Calculated properties

r2SCAN meta-GGA gives CaCu5 (P6/mmm) a shear modulus of 45 GPa and a Young's modulus of 117 GPa. r2SCAN meta-GGA predicts that tetragonal Mg3ZnSe4 (I-42m, No. 121) has a shear modulus of 20 GPa and a Young's modulus of 53 GPa. r2SCAN meta-GGA gives rhombohedral Pd4Al3Si (R3, No. 146) a shear modulus of 74 GPa and a Young's modulus of 194 GPa. DFT-LDA gives monoclinic Zr5NbC6 (C2/m, No. 12) a shear modulus of 190 GPa and a Young's modulus of 459 GPa. r2SCAN meta-GGA predicts that ThCr2Si2-type LaIr2Si2 has a shear modulus of 108 GPa and a Young's modulus of 264 GPa. r2SCAN+rVV10 predicts that tetragonal AgIn5Te8 (P-42m, No. 111) has a shear modulus of 14 GPa and a Young's modulus of 37 GPa. r2SCAN meta-GGA gives hexagonal Hf3ZnC2 (P63/mmc, No. 194) a shear modulus of 104 GPa and a Young's modulus of 254 GPa. r2SCAN+rVV10 predicts that RbAgHfTe3 (P21/m) has a shear modulus of 14 GPa and a Young's modulus of 36 GPa. r2SCAN+rVV10 gives orthorhombic Mg2CdS3 (Fdd2, No. 43) a shear modulus of 19 GPa and a Young's modulus of 52 GPa. r2SCAN meta-GGA gives orthorhombic Sr2CaRh (Pnma, No. 62) a shear modulus of 13 GPa and a Young's modulus of 34 GPa. r2SCAN meta-GGA gives tetragonal Er5GeS4 (I4/m, No. 87) a shear modulus of 60 GPa and a Young's modulus of 149 GPa. r2SCAN meta-GGA predicts that Ca7GaRu16O48 (P-31m) has a shear modulus of 50 GPa and a Young's modulus of 130 GPa. r2SCAN+rVV10 predicts that La2ZnO4 (Pnma) has a shear modulus of 38 GPa and a Young's modulus of 100 GPa. r2SCAN meta-GGA predicts that hexagonal BaMgSiO4 (barium magnesium orthosilicate) (P63, No. 173) has a shear modulus of 36 GPa and a Young's modulus of 93 GPa. r2SCAN meta-GGA predicts that orthorhombic Ta6Mo5Pt (Immm, No. 71) has a shear modulus of 107 GPa and a Young's modulus of 280 GPa. r2SCAN meta-GGA gives orthorhombic Cu5Au6 (Immm, No. 71) a shear modulus of 23 GPa and a Young's modulus of 64 GPa.